Computed values

* orthorhombic SrZnO2 in Pnma: the study of doping limits (r²SCAN, against HSE06's band edges) n-type Fermi-level pinning position below the conduction band edge 0.132 eV, p-type doping limit relative to the valence band maximum 0.34 eV